According to rev-vdW-DF2//r2SCAN+rVV10, the reaction Ru(PhEt)(Et-chd) → Ru(PhEt)* + Et-chd (Ru(PhEt)(Et-chd) = (1-ethyl-1,4-cyclohexadiene)(ethylbenzene)ruthenium) on amorphous Si3N4 with 4.3 F and 4.3 NH per nm² (1.16 nm² cell) (remark: r2SCAN+rVV10 missed its lab check on barriers; a higher saddle may lie on the way; a lower path may exist; an approximate top, which may be no true saddle; crowded by its periodic images; its edge-sharing tetrahedra may be unusually reactive; one patch of a glass that a learned potential made; the slab has a lower form) has a reaction barrier from the adsorbed state of 1.99 eV. At the optB88-vdW//r2SCAN+rVV10 level, the reaction O-H* + MoO2(acac)2 → O-MoO2(acac)* + Hacac (MoO2(acac)2 = bis(acetylacetonato)dioxomolybdenum) on m-ZrO2(-111) hydroxylated with 4.5 bridging OH nm⁻² (1.33 nm² cell) (remark: r2SCAN+rVV10 missed its lab check on barriers; includes a rearrangement of the surface) shows a reaction barrier from the adsorbed state of 0.83 eV. According to r2SCAN+rVV10, the reaction Co(CO)3(NO) → O* + C3CoNO3* on bare Co(0001) (0.84 nm² cell) (remark: this method missed its lab check on barriers) has a reaction barrier from the adsorbed state of 0.42 eV and an apparent barrier (transition state vs. separated reactants) of -2.26 eV. At the optB88-vdW//r2SCAN+rVV10 level, the reaction RuCpEt(CO)2 → Ru(C5H5)Et(CO)* + CO* (RuCpEt(CO)2 = dicarbonyl(cyclopentadienyl)(ethyl)ruthenium) on bare TiN(100) (1.16 nm² cell) (remark: r2SCAN+rVV10 missed its lab check on barriers) shows a reaction barrier from the adsorbed state of 1.03 eV and an apparent barrier (transition state vs. separated reactants) of -0.50 eV.